Calculated properties

formula; symmetry; case; theory; remark; result
orthorhombic Ba-Pd-Ga compound BaPd₅Ga₂; Immm; -; SOGGA; -; density of states within about 0.2 eV of the Fermi energy 0.304 states/eV per atom
trigonal NaTl₂CrCl₆ (sodium thallium chromium chloride); P-3m1; -; MACE-MPA-0 (machine-learned potential); -; volume 30.0 Å3/atom
tetragonal Y-In-Ga-Al compound Y₄In₃GaAl₈; I4/mmm; -; MACE-MPA-0 (machine-learned potential); -; bulk modulus 64 GPa
K2MgGeS4; C2; -; GGA-PBEsol; -; "a 9.668 Å; unit cell dimension b 8.327 Å; unit-cell parameter c 7.018 Å"
Rh5Ge2Si; Pbam; Zn substituting for Si, 1 in 4; HSE; -; density of states within about 0.4 eV of the Fermi energy 0.392 states/eV per atom
Ni3Sn-type Ti₃In; -; Ta_Ti center, 1 in every 18 substituted; GGA-PBEsol; -; substitution energy 0.29 eV
tetragonal KTaN₂ (potassium tantalum nitride); I-42d; -; PET-MAD-S 1.6 (machine-learned potential); -; formation energy per atom -1.15 eV/atom
Nb4O5; P42/nmc; Sn substituting for Nb, 1 in 16; mBEEF; doubtful: a missing or small moment may come from starting with too little spin, or none; density of states within about 0.4 eV of the Fermi energy 0.287 states/eV per atom
tetragonal ordered Mg₀.₂Hg₀.₈Se; I-4m2; -; PET-MAD-S 1.6+D3(BJ) (machine-learned potential); -; frequency of the lowest Γ-point optical mode (negative values denote imaginary frequencies) 17.21 1/cm
monoclinic Mn-Pd-Ag compound Mn₂Pd₃Ag₆; C2/m; -; r²SCAN; -; "density of states within about 0.4 eV of the Fermi energy 0.342 states/eV per atom; spin polarisation of the electronic states near the Fermi level -18.60 %; maximum local spin moment 4.404 μB"
orthorhombic Ti-Nb-Al compound Ti₂NbAl₉; Immm; -; PET-MAD-S 1.6 (machine-learned potential); -; volume 15.7 Å3/atom
rhombohedral Hf₃ZrTiN₅ (hafnium zirconium titanium nitride); R3m; As_N center (site 2 of 5), 1 in every 20 substituted; r²SCAN; doubtful; substitution energy 5.28 eV
monoclinic Ag-Cu compound AgCu; P2₁/m; -; EAM (force field); -; volume 14.5 Å3/atom
trigonal Ru-Rh-Ga compound RuRh₂Ga₃; P-3m1; -; HSEsol; -; computed energy gap 0.00 eV
MgCd2S2Te; P3m1; (11-20) surface, 4.2 Å film; GGA-PBEsol; -; ionization potential (IP) 5.96 eV
YRh4Ga2Al; R-3m; (10-10) surface, 6.2 Å film; GGA-PBEsol; -; work function 4.01 eV